First-principles data

Crystal & System & Theory & Remark & Reaction energy (each species adsorbed separately) [eV] \\
\hline
the reaction Ru(acac)* + O* → Ru(CH3C(O)CHC(CH2)O)* + OH* on Ru(10-15) & acac: acetylacetonate & r2SCAN+rVV10//rev-vdW-DF2 & this method puts whole depositions too far uphill & -0.35 \\
Al(CH$_{2}$CHCH$_{2}$)(CH$_{3}$)$_{2}$* → Al(CH$_{2}$CHCH$_{2}$)(CH$_{3}$)* + CH$_{3}$* on Al/Co-terminated CoAl(110) & - & RPBE//rev-vdW-DF2 & this method puts whole depositions too far uphill; a bond is so stretched that an adsorbate may be little more than its pieces & -0.33 \\